Computed values

wurtzite GaN (P63mc), In on Ga's site next to interstitial F, in its lowest form at each charge
functional: DFT-HSE06
remark: not checked against measurements
shift of the defect formation energy on -1.5% hydrostatic volume change, q = -1, Fermi level pinned at the valence band maximum: 285 meV
shift of the defect formation energy on +1.5% hydrostatic volume change, q = -1, Fermi level pinned at the valence band maximum: -275 meV
E<sub>form</sub>(ε<sub>biax</sub> = -2%) − E<sub>form</sub>(ε<sub>biax</sub> = 0), (001) plane, q = -1, E<sub>F</sub> = E<sub>V</sub>: 543 meV
E<sub>form</sub>(ε<sub>biax</sub> = +2%) − E<sub>form</sub>(ε<sub>biax</sub> = 0), (001) plane, q = -1, E<sub>F</sub> = E<sub>V</sub>: -659 meV
change in defect formation energy at -1% strain under uniaxial stress along [100] for charge state -1, most favorable orientation, Fermi level at the VBM: 51 meV
change in defect formation energy at +1% strain under uniaxial stress along [100] for charge state -1, most favorable orientation, Fermi level at the VBM: -132 meV

single-layer MoS<sub>2</sub> with an amorphous Al<sub>2</sub>O<sub>3</sub> overlayer, O atom (bonded to 2 Al at 1.71 to 1.72 Å with an angle of 116°; 0.0 Å from the defect's centre; 1.1 Å into the amorphous Al2O3 from the interface) at an O dangling bond (backed by two Al) (charge -1; 1.1 Å into the amorphous Al2O3 from the interface) in a stack
functional: HSE06 on HSE06+D3(BJ) geometries
remark: one small model of the interface; includes a wider rearrangement of the stack
q<sub>IAO</sub>(O) in the ground state: -0.97 e

CrF<sub>3</sub>(01-12) (5-fold-coordinated site), top Cr atom (originally bonded to 5 F), 1.27 nm² surface cell
functional: r2SCAN+rVV10
Bader charge of the Cr atom: 2.08 e
d<sub>min</sub>(Cr–surface): 1.84 Å

H-covered Ge(100)-p(2×1) with all dimers doubly occupied (one H per dimer Ge), surface Ge atom (bonded to 3 Ge, and to O of the adsorbate; 0.1 Å below the adsorbate-free surface's top heavy atom) beside reacted O3 (turned into HO3 (with H from the slab, on Ge)), adsorbate coverage of 0.78 per nm²
functional: r2SCAN on r2SCAN+rVV10 geometries
remark: other products may be lower
Bader charge on Ge in the ground state: 0.56 e
net Bader charge of the core-ionized germanium atom, core-hole charge included: 0.32 e

amorphous indium gallium zinc oxide with an atomic ratio of In:Ga:Zn = 1:3:6, H atom (neighbours Ga at 1.55 Å (which has 3 O); nearest O at 2.40 and 2.58 Å) at an O vacancy holding one H (charge 0; as H on metal; the missing O was bonded to 2 Ga and 1 Zn; nearest metals Ga at 1.7 Å, Zn at 2.0 Å, Ga at 2.3 Å, Zn at 3.2 Å and Ga at 3.3 Å)
functional: HSE06 on r2SCAN geometries
remark: a learned potential made the glass; this form is never the stable one in HSE06
integrated s spin density within the atom's PAW sphere: 0.001 electrons

[Mo(C<sub>6</sub>H<sub>6</sub>O<sub>7</sub>)(OH)<sub>2</sub>(H<sub>2</sub>O)] dissolved in water, distorted octahedral, triplet, ligand bound by 1 alcohol OH and 2 carboxyl O, protonated at carboxyl O and coordinated alcohol O; ligand, in any protonation state: citrate
functional: B3LYP-D4/C-PCM with no outer waters
maximum harmonic vibrational wavenumber: 3789 cm-1

uncoated W<sub>2</sub>N(001) in the tetragonal β-Mo<sub>2</sub>N structure type, ordered monolayer of the amine C4H11N (R-NH2 → RNH2*, R = butyl), 5.46 molecules per square nanometre, with 1 in the computational cell
functional: optB88-vdW on rev-vdW-DF2 geometries
remark: not checked against measurements; the uncoated surface has a lower, rebuilt form
per-molecule reaction energy ΔE<sub>r</sub> (from the uncoated surface and gaseous reactant, ΔE<sub>r</sub> < 0 favorable): -1.68 eV

gas-phase abstraction Ru(cod)(CO)3 + CH3 → Ru(cyclo[CH2CH2CHCHCH2CHCHCH])(CO)3 + CH4, cod: 1,5-cyclooctadiene
functional: r2SCAN-D4//ωB97X-D3(BJ)
remark: the same calculation in ωB97M-V missed its lab check on transition metals' reaction enthalpies
enthalpy of reaction at 298 K: -83.3 kJ mol⁻¹

Si<sub>3</sub>H<sub>8</sub>* → SiH<sub>3</sub>SiH<sub>2</sub>* + SiH<sub>3</sub>* step on a mixed Co/Si-terminated CoSi(100) slab carrying 1.9 co-adsorbed Cp per nm², surface cell area 1.56 nm²
functional: rev-vdW-DF2
remark: this method missed its lab check on clean surfaces' barriers; the clean surface's cell may differ in width
coverage-induced shift of the transition-state energy from its clean-surface value, both relative to the gas phase: 0.36 eV

α-Al<sub>2</sub>O<sub>3</sub> (R-3c), complex formed by zinc incorporated on the aluminum sublattice and an interstitial copper atom, charge 0, atom: Al with 6 O at 1.78 to 2.17 Å and 1 Cu at 2.17 Å, 2.2 Å from the defect
functional: r2SCAN ΔSCF
remark: such values missed their lab check, which had only other elements
Al 2p core-level shift (CLS) referenced to the ideal bulk crystal: -0.32 eV
Al 2p BE shift due to initial-state effects, relative to the perfect lattice: -0.08 eV
final-state contribution to the Al 2p core-level shift relative to the perfect crystal: -0.24 eV

V_N + F near the Al<sub>2</sub>O<sub>3</sub>/GaN(0001) interface, 4.1 Å from the Al<sub>2</sub>O<sub>3</sub>/Ga-face GaN(0001) interface (interface 1), on the GaN side
functional: DFT-HSE06
remark: one site in one model; not checked against measurements
binding energy of F referenced to interstitial F (5.1 Å into GaN), Fermi energy at the VBM of GaN, positive = bound: 5.42 eV
energy to release F into an interstitial site 5.1 Å into GaN, Fermi level mid-gap in GaN: 4.79 eV
F trapping energy relative to the F interstitial 5.1 Å into GaN (positive = bound), E<sub>F</sub> = E<sub>C</sub> of GaN: 2.39 eV

O interstitial near the amorphous HfO<sub>2</sub>/amorphous InGaZn<sub>4</sub>O<sub>7</sub> interface, 0.5 Å into the amorphous InGaZn4O7 from interface 1, bonded to 1 Ga + 1 In + 2 Zn at charge 0, bonded to 1 Ga + 1 In + 2 Zn at charge -2
functional: HISS
remark: one site in one model; the glass itself may hold the carrier; includes a wider rearrangement of the stack; the defect moves or rebonds away from this site; the same calculation in HSE06 missed its lab check
defect level (0/-2) above E<sub>V</sub> of a-InGaZn<sub>4</sub>O<sub>7</sub>: 2.50 eV

GaAs(110) with OH on every surface Ga and H on every surface As, one per atom, reaction O-H* + Ti(NMe2)4 → O-Ti(NMe2)3* + HNMe2 (first ligand exchange), 1.35 nm² surface cell
functional: ωB97M-V//r2SCAN+rVV10
remark: r2SCAN+rVV10 missed its lab check on barriers
surface reaction barrier from the adsorbed reactant, E<sub>act</sub>: 0.37 eV
ΔE<sub>TS</sub> with reactants at infinite separation as reference: -0.66 eV
energy barrier of the reverse surface reaction, from adsorbed products: 0.87 eV

AlN, complex formed by boron incorporated on the aluminum sublattice and calcium incorporated on the aluminum sublattice, charge -1, Cs symmetry, local vibrational mode: the highest of 3, mainly a stretch of N-B
functional: DFT-r2SCAN
Δω<sub>harm</sub> (¹¹B→¹⁰B at defect B): 33.0 cm-1
change in harmonic vibrational frequency upon ¹⁵N labeling of one ¹⁴N located 1.45 Å from the B of the defect: -12.4 cm-1

HfB<sub>2</sub> (P6/mmm), F at a vacancy trap on the B sublattice, F neighboring 3 Hf and 4 B, vacancy creation included, reference states: F<sub>2</sub>(g) for added F, elemental boron for removed B
functional: r2SCAN+rVV10 on rescaled r2SCAN geometries
remark: not checked against measurements
solution energy without ZPE correction: 2.71 eV
solution energy including r2SCAN zero-point energy: 2.77 eV

baddeleyite-type HfO<sub>2</sub>, complex formed by titanium incorporated on the hafnium sublattice and yttrium incorporated on the hafnium sublattice, charge 0, spin 1/2, about C1 symmetry, nucleus: Ti with 6 O at 1.84 to 2.15 Å, part of the defect, 2.79 Å from the atom with the most spin
functional: DD-PBE0 on HSE06 geometries
remark: not checked against measurements; a lower, rearranged state exists
⁴⁷Ti QCC: -16.1 MHz

α-quartz SiO2 (P3221), Mg on Si's site next to interstitial K, charge 0, spin 1/2, about C1 symmetry, nucleus: Si with 4 O at 1.59 to 1.66 Å, 3.65 Å from the atom with the most spin
functional: PBEsol on HSE06 geometries
remark: HSE06, which gave the structure, may spread the hole too far; the isotropic part lacks core polarization
²⁹Si isotropic hf coupling (A<sub>xx</sub> + A<sub>yy</sub> + A<sub>zz</sub>)/3: 6.32 MHz
axial spin-dipolar term b of the ²⁹Si A-tensor (A∥ = a<sub>iso</sub> + 2b): -1.89 MHz

an O vacancy with added H near the interface of amorphous Al2O3 on bixbyite In2O3(001), 5.2 Å into the amorphous Al2O3 from interface 1
functional: DFT-r2SCAN
remark: one site in one model; the defect moves or rebonds away from this site; a lower structure may be missing; the passivant doesn't stay bonded at the defect; binding against interstitial H probably comes from the glass's unlike sites, not an attraction; includes a wider rearrangement of the stack; not checked against measurements
binding energy (positive if bound) relative to interstitial H 4.9 Å into the amorphous Al2O3 (Fermi level at mid-gap of bixbyite In2O3): 0.59 eV

amorphous In-Zn oxide (In:Zn = 1:5), O atom (of a hydroxyl; neighbours Zn at 2.01 Å (which has 4 O), Zn at 2.09 Å (4 O), In at 2.24 Å (5 O); H at 0.988 Å; 0.99 Å from the defect) at two interstitial H from a split H2 (charge 0; as one H on metal and a hydroxyl; the metals nearest to either H are Zn at 1.6 Å, Zn at 2.4 Å, Zn at 2.5 Å, In at 2.6 Å and In at 2.7 Å)
functional: HSE06 ΔSCF on r2SCAN geometries
remark: a learned potential made the glass; includes a lasting rearrangement of the glass
O 1s binding energy relative to the average for oxygen in the defect-free film: 1.49 eV

β-Si<sub>3</sub>N<sub>4</sub>(0001) with NH<sub>2</sub> and NH coverages of 6.0 and 6.0 nm⁻², band of the twist of SiH2 bonded to I and N (mixed with the bend of NH bonded to two Si; one mode per cell) at the reacting site after the step N-H* + SiH2I2 → N-SiH2I* + HI, cell area 1.5 nm²
functional: r2SCAN+rVV10
remark: the product may have lower forms
relative contribution of the named vibration to the band: 23 %

normal spinel MgAl<sub>2</sub>O<sub>4</sub>, vanadium incorporated on the magnesium sublattice
functional: r2SCAN with HSE06 band edges
remark: less sure for a partly filled d or f shell; the host's gap may be too narrow; this method missed its lab check
trap level E<sub>t</sub> − E<sub>v</sub> (2+/+): 2.43 eV
trap depth E<sub>c</sub> − E<sub>t</sub> (2+/+): 4.76 eV
trap level E<sub>t</sub> − E<sub>v</sub> (+/0): 5.22 eV
trap depth E<sub>c</sub> − E<sub>t</sub> (+/0): 1.96 eV

TaN (P-62m), Pd on N's site
functional: RPBE on r2SCAN geometries
remark: not checked against measurements; may not be converged with the cell's size
Pd impurity formation energy, referenced to bulk Pd and N<sub>2</sub>: 7.11 eV

amorphous indium zinc oxide with an atomic In:Zn ratio of 1:2, Zn atom (bonded to 4 O; 3.93 Å from the defect) at an O vacancy with one H 2.9 Å away (charge -1; as H on metal; the missing O was bonded to 1 In and 3 Zn; the metals nearest to the vacant site are Zn at 1.5 Å, Zn at 1.6 Å, Zn at 1.9 Å, In at 2.7 Å and In at 2.9 Å)
functional: HSE06 on r2SCAN geometries
remark: such values missed their lab check; a learned potential made the glass; metals trap two of the electrons, and in HSE06 such forms are almost never as stable as charge +1
⁶⁷Zn quadrupole coupling constant (C_Q): 29.9 MHz

a-In<sub>2</sub>O<sub>3</sub>, O atom (bonded to 3 In; 2.04 Å from the defect) at an O vacancy (charge +2; the missing O was bonded to 3 In; nearest metals In at 2.2 Å, In at 2.3 Å, In at 2.4 Å, In at 3.1 Å and In at 3.2 Å)
functional: DFT-r2SCAN
remark: not checked against measurements; a learned potential made the glass; without the cell's charged background, about 0.2 eV higher per unit of positive charge; with the core hole its sign may differ
initial-state O 1s binding energy relative to the average for oxygen in the defect-free film: 0.23 eV
initial-state chemical shift of the O 1s XPS binding energy from the same atom's defect-free value: 0.28 eV

reaction 3/2 ScCp2Cl(g) → Sc(s) + 1/2 ScCl3(g) + 15/2 C2H2(g)
functional: ωB97M-V with measured sublimation enthalpies
remark: this method missed its lab check
298 K reaction enthalpy: 18.77 eV

polar Pca2₁ Hf<sub>0.5</sub>Zr<sub>0.5</sub>O<sub>2</sub> with cation-site fractions of 3.12% Ga and 3.12% P, 0 GPa, Hf<sub>15</sub>Zr<sub>15</sub>GaPO<sub>64</sub> quasirandom supercell, single configuration
functional: r2SCAN+rVV10
remark: not checked against measurements
a lattice parameter: 5.265 Å
unit-cell dimension along the b axis: 5.035 Å
c-axis lattice constant: 5.064 Å

amorphous indium gallium zinc oxide with an atomic ratio of In:Ga:Zn = 2:1:3, Zn atom (bonded to 4 O; 2.02 Å from the defect) at an O vacancy (charge +2; the missing O was bonded to 1 Ga and 2 Zn; nearest metals Zn at 2.0 Å, Ga at 2.4 Å, Zn at 2.7 Å, Zn at 2.8 Å and Ga at 3.3 Å)
functional: DFT-r2SCAN
remark: not checked against measurements; a learned potential made the glass; includes a lasting rearrangement of the glass; without the cell's charged background, about 0.2 eV higher per unit of positive charge; with the core hole its sign may differ
initial-state Zn 1s binding energy relative to the average for zinc in the defect-free film: 0.32 eV
initial-state chemical shift of the Zn 1s XPS binding energy from the same atom's defect-free value: 0.51 eV

S segregated to the coincidence interface between W(001) and TiN(001), Γ = 1/0.80 atoms/nm², 8:9 interface supercell, twisted by 45°, TiN lattice strained -0.2% and -0.2%
functional: DFT-PBEsol
remark: the same calculation in r2SCAN missed its lab check; an idealized interface, with no sites tried inside the TiN
Rice-Wang strengthening energy per solute atom (positive = strengthening, negative = embrittling), solute remaining on the TiN surface: 0.83 eV

HfC (Fm-3m), under uniaxial tension along [110], all other stress components relaxed
functional: DFT-PBEsol
remark: the same calculation in r2SCAN missed its lab check; in r2SCAN an instability sets in before the peak
ideal tensile strength (ITS, first local maximum in true stress): 59.3 GPa

adsorbate-free NiAl(110), ordered monolayer of the alcohol C18H38O (R-OH → RO* + ½ H2, R = octadecyl), 3.46 molecules per square nanometre, with 2 in the computational cell
functional: optB88-vdW on rev-vdW-DF2 geometries
remark: not checked against measurements; noisy by about 0.05 eV
work function of the bare surface: 4.88 eV

a-SiC:H (42 at.% H, Si<sub>40</sub>C<sub>44</sub>H<sub>60</sub>), reaction Si-H + H2S → Si-SH + H2 of one molecule with one Si-H bond, single site chosen for low product energy, bond length: 1.49 Å, attacked Si coordination: 1 H + 3 C, leaving H coordination: 1 Si
functional: r2SCAN on r2SCAN+rVV10 geometries
remark: barely checked against measurements; the glass is a bond-switching model; probably about 0.2 eV too low, to judge by coupled cluster on molecules
saddle-point energy (isolated molecule + pristine glass taken as zero): 2.35 eV
energy barrier relative to the most stable pre-reaction complex at the bond: 1.37 eV

TaBr* dissociation to Ta* + Br* on Al-precovered (6.5 nm⁻²) Al-terminated Al<sub>3</sub>Ta(110), surface cell area 1.4 nm²
functional: optB88-vdW//rev-vdW-DF2
remark: the same calculation in rev-vdW-DF2 missed its lab check on clean surfaces' barriers; the barrier may be too high, as the path starts above the reactants' lowest state; the surface itself rearranges
activation energy (E<sub>a</sub>) relative to the adsorbed reactant state: 0.98 eV
coverage-induced shift of the transition-state energy from its clean-surface value, both relative to the gas phase: -0.41 eV